{"formula": "hexagonal Zr₃MnAl₃Si₂", "sg": "P-62m", "xc": "r²SCAN", "remark": "metallic, and in good metals electrons carry most of the heat", "bulk over shear modulus": 1.63, "longitudinal sound speed [km/s]": 6.72, "transverse sound speed [km/s]": 3.90, "mean sound speed [km/s]": 4.33, "Debye temperature [K]": 503, "minimum lattice thermal conductivity [W/(m K)]": 1.2}
{"formula": "tetragonal Mg₄TaRh₅", "sg": "P4/mmm", "xc": "r²SCAN", "remark": "metallic, and in good metals electrons carry most of the heat", "bulk over shear modulus": 2.01, "longitudinal sound speed [km/s]": 5.16, "transverse sound speed [km/s]": 2.82, "mean sound speed [km/s]": 3.15, "Debye temperature [K]": 379, "minimum lattice thermal conductivity [W/(m K)]": 0.98}
{"formula": "trigonal Hf₂CoCuGe₂", "sg": "P3m1", "xc": "r²SCAN", "remark": "metallic, and in good metals electrons carry most of the heat", "bulk over shear modulus": 1.71, "longitudinal sound speed [km/s]": 5.00, "transverse sound speed [km/s]": 2.86, "mean sound speed [km/s]": 3.18, "Debye temperature [K]": 379, "minimum lattice thermal conductivity [W/(m K)]": 0.95}
{"formula": "rhombohedral InVF₆", "sg": "R-3", "xc": "r2SCAN+U", "bulk over shear modulus": 0.88, "longitudinal sound speed [km/s]": 3.84, "transverse sound speed [km/s]": 2.59, "mean sound speed [km/s]": 2.82, "Debye temperature [K]": 352, "minimum lattice thermal conductivity [W/(m K)]": 0.88}